First-principles data

When a Ga atom (bonded to 4 O; 3.03 Å from the defect) at interstitial H (charge +1; as a hydroxyl; nearest metals Ga at 2.3 Å, In at 2.5 Å, Ga at 2.5 Å, Zn at 2.6 Å and Ga at 2.7 Å) in amorphous InGaZnO₄ generated with a cooling rate of 270 K/ps is calculated with LAK on r2SCAN geometries (remark: such values missed their lab check; a learned potential made the glass), the ⁷¹Ga C_Q is -25.5 MHz.